First-principles data

At the RPBE//r2SCAN+rVV10 level, the etch reaction GaF3(s) + 2 pyridine(g) → GaF3(py)2(g) (py = pyridine) of GaF<sub>3</sub> in its bulk form (R-3c) (remark: only r2SCAN+rVV10 has a lab check's verdict) shows a net reaction energy per atom removed of -0.59 eV. According to DFT (LDA), perovskite CaTiO3 ((001) film clamped to the lattice of SrMoO3, space group Pmn21, pseudocubic axes a ≤ b) (remark: the same calculation in PBEsol on the r2SCAN+rVV10 structure missed its lab check) has an ε<sub>∞</sub>,aa of 5.46, a b-axis optical permittivity of 5.46 and an ε<sub>∞</sub> along c of 5.92.